Compound & Space group & Case & Method & Theoretical band gap [eV] \\
\hline
Co2LaGe2 & I4/mmm & in the LaAu2Ge2 lattice & DFT-PBEsol & 0.00 \\
NaAgZnS2 & P3m1 & - & r²SCAN0 & 1.71 \\